CoRhTe4 (space group P2/m) was studied in r2SCAN+rVV10, where its absorption of a small sphere in water (400 to 700 nm) equals 16 μm²/μm³ and its absorption of a small sphere in water (700 to 1350 nm) equals 6.2 μm²/μm³.
Within r2SCAN, Nb$_2$Ni$_3$Ga intermetallic (space group #69) is found to have a mean Bader charge (Nb) of 0.97 e, a mean Bader charge (Ni) of -0.57 e and a mean Bader charge (Ga) of -0.23 e.
Within r2SCAN, NiRuSi (nickel ruthenium silicide) (space group #62) is found to have a nearest neighbours (Ni–Si) of 2.26 Å and a nearest neighbours (Ru–Si) of 2.44 Å.
Within r2SCAN+rVV10, Tl$_2$CeU$_2$Se$_6$ (thallium cerium uranium selenide) (space group #12) is found to have a states at the Fermi level of 0.17 per eV per atom.
Within r2SCAN, Sc6Au5Sn (space group Immm) is found to have a unscreened plasma energy of free electrons of 3.93 eV, a least unscreened plasma energy over polarisations of 3.36 eV, a lowest plasmon of 12.09 eV, a sunlight absorbed by an opaque piece of 47 %, a daylight through a 10 nm film of 43 % and a width of hyperbolic range of 0.00 eV.
InPO$_4$·H$_2$O (space group #2) was studied in r2SCAN, where its mean Bader charge (In) equals 2.13 e, its mean Bader charge (H) equals 0.65 e, its mean Bader charge (P) equals 3.88 e and its mean Bader charge (O) equals -1.46 e.
YCo$_2$B$_2$ (yttrium cobalt boride) (space group #139) was studied in r2SCAN, where its states at the Fermi level equals 0.30 per eV per atom.
K$_2$PbO$_3$ (potassium lead oxide) (space group #36) was studied in r2SCAN, where its mean Bader charge (K) equals 0.84 e, its mean Bader charge (Pb) equals 1.91 e and its mean Bader charge (O) equals -1.20 e.
NaCaMnBr$_5$ (sodium calcium manganese bromide) (space group #15) was studied in r2SCAN+U+rVV10, where its formation energy equals -1.71 eV/atom.
Mn$_3$Co intermetallic (space group #2) was studied in r2SCAN, where its nearest neighbours (Mn–Co) equals 2.53 Å and its nearest neighbours (Mn–Mn) equals 2.53 Å.
Within r2SCAN, La$_2$Pt$_5$Zn$_3$ intermetallic (space group #72) is found to have an absorption of a small sphere in water (400 to 700 nm) of 15 μm²/μm³ and an absorption of a small sphere in water (700 to 1350 nm) of 5.0 μm²/μm³.
CsNS$_2$O$_4$F$_2$ (space group #14) was studied in r2SCAN, where its mean Bader charge (Cs) equals 0.95 e, its mean Bader charge (N) equals -1.76 e, its mean Bader charge (S) equals 3.88 e, its mean Bader charge (O) equals -1.38 e and its mean Bader charge (F) equals -0.72 e.